Simulation summary

crystal; symmetry; case; functional; remark; ΔE_sub [eV]
R8 elemental silicon; -; substitutional carbon (site 2 of 2), 1 in 32; PBEsol; doubtful; 1.38
GeSi7; R3; Sb substituting for Ge, 1 in 4; SevenNet-0 (machine-learned potential); -; -0.02